DFT-LDA predicts that GaB₂N₂As (#8) has an a of 9.775 Å, a lattice parameter b of 3.019 Å, a cell length c of 4.387 Å, a mass per unit volume of 5.480 g/cm3, a mean nearest-neighbor separation of 1.708 Å and a β (conventional cell) of 114.6 deg.
rVV10 predicts that InGa₃N₃Sb (#156) (-0.8% biaxial strain in the (0001) plane) has an a of 3.220 Å, a cell length c of 14.65 Å, a mass per unit volume of 6.160 g/cm3, a mean nearest-neighbor separation of 2.108 Å, a minimum first-shell coordination distance d_min of In of 2.273 Å and a longest center-to-vertex distance in the In coordination polyhedron of 2.273 Å.
GGA-PBEsol predicts that ScInO₃ (scandium indium oxide) (#194) has an a of 3.479 Å, a cell length c of 12.22 Å, a mass per unit volume of 5.388 g/cm3, a mean nearest-neighbor separation of 2.103 Å, a minimum first-shell coordination distance d_min of O of 2.009 Å and a longest center-to-vertex distance in the O coordination polyhedron of 2.204 Å.
GGA-PBE predicts that BaSrAl8 (Cmmm) (-1.6% uniaxial strain along [100]) has an a of 6.285 Å, a lattice parameter b of 11.33 Å, a cell length c of 6.401 Å, a mass per unit volume of 3.212 g/cm3, a mean nearest-neighbor separation of 2.826 Å and a minimum first-shell coordination distance d_min of Sr of 3.412 Å.
In experiments on unstrained IrAl (Pm-3m), the density is 13.709 g/cm³ (X-ray). GGA-PBE gives IrAl (P3m1) (-3% biaxial strain in the (0001) plane) an a of 2.777 Å, a cell length c of 16.79 Å, a mass per unit volume of 12.99 g/cm3, a mean nearest-neighbor separation of 2.565 Å, a minimum first-shell coordination distance d_min of Ir of 2.533 Å and a longest center-to-vertex distance in the Ir coordination polyhedron of 2.862 Å.
GGA-PBE predicts that PtNi₃Ga₄ intermetallic (#146) has an a of 6.723 Å, a cell length c of 8.275 Å, a mass per unit volume of 9.997 g/cm3 and a mean nearest-neighbor separation of 2.449 Å.
PBE+U gives Na₂Fe₃PdO₆ (sodium iron palladium oxide) (#166) an a of 6.043 Å and a cell length c of 16.96 Å.
GGA-PBE gives BaTiO₂S (#123) (at 10 GPa) an a of 4.033 Å, a cell length c of 4.671 Å, a mass per unit volume of 5.447 g/cm3, a mean nearest-neighbor separation of 2.247 Å and a ⟨d⟩ from the Ti site to its 4 NNs of 2.017 Å.
GGA-PBEsol gives NiMoSi (nickel molybdenum silicide) (#189) (at 3 GPa) an a of 7.041 Å, a cell length c of 2.653 Å, a mass per unit volume of 7.990 g/cm3, a mean nearest-neighbor separation of 2.516 Å and a ⟨d⟩ from the Ni site to its 13 NNs of 2.663 Å.
r²SCAN gives ScInN₂ (scandium indium nitride) (#12) (+4.5% biaxial strain in the (001) plane) an a of 17.58 Å, a lattice parameter b of 3.392 Å, a cell length c of 5.518 Å, a mass per unit volume of 6.105 g/cm3, a mean nearest-neighbor separation of 2.226 Å and a minimum first-shell coordination distance d_min of In of 2.220 Å.
GGA-PBEsol gives Sc2InGaSe6 (R3) (-2% biaxial strain in the (0001) plane) an a of 6.583 Å, a cell length c of 18.45 Å, a mass per unit volume of 5.383 g/cm3, a mean nearest-neighbor separation of 2.600 Å, a minimum first-shell coordination distance d_min of Se of 2.568 Å and a longest center-to-vertex distance in the Se coordination polyhedron of 2.815 Å.
DFT-LDA predicts that a 2D sheet of NiSnO₂Cl₂ (+0.75% uniaxial strain along a shortest lattice vector) has an a of 3.359 Å, a lattice parameter b of 3.961 Å, a mean nearest-neighbor separation of 2.150 Å, a height difference Δz between the highest and lowest atoms of 5.130 Å, a minimum first-shell coordination distance d_min of O of 2.009 Å and a longest center-to-vertex distance in the O coordination polyhedron of 2.209 Å.
DFT-LDA predicts that Sr₂TiMnO₆ (strontium titanium manganese oxide) (#225) has an a of 7.588 Å, a mass per unit volume of 5.687 g/cm3 and a mean nearest-neighbor separation of 2.035 Å.
GGA-PBEsol predicts that GeSi₂ (#164) (+1.2% uniaxial strain along [1-100]) has an a of 3.927 Å, a cell length c of 9.505 Å, a mass per unit volume of 3.395 g/cm3, a mean nearest-neighbor separation of 2.365 Å, a minimum first-shell coordination distance d_min of Ge of 2.392 Å and a longest center-to-vertex distance in the Ge coordination polyhedron of 2.455 Å.
GGA-PBEsol predicts that Al₃GaN₄ (aluminum gallium nitride) (#221) (at 16 GPa) has an a of 4.022 Å, a mass per unit volume of 5.274 g/cm3, a mean nearest-neighbor separation of 2.011 Å, a minimum first-shell coordination distance d_min of Al of 2.011 Å, a longest center-to-vertex distance in the Al coordination polyhedron of 2.011 Å and a ΔV/V0 of -5.428 %.
GGA-PBE predicts that MnZn₂Te₃ (manganese zinc telluride) (#8) has an a of 7.611 Å, a lattice parameter b of 13.22 Å, a cell length c of 4.367 Å, a mass per unit volume of 5.245 g/cm3, a mean nearest-neighbor separation of 2.682 Å and a β (conventional cell) of 125.0 deg.